Computed values

| Crystal | Method | Remark | Eth (thermochemical, 0 K) [eV] |
|---|---|---|---|
| gas-phase dissociative electron attachment e⁻ + Ge(SiMe3)Cl3 → Ge(SiMe3)Cl2 + Cl⁻ | B2GP-PLYP-D3(BJ)//ωB97X-D3(BJ) | not checked against measurements | 0.39 |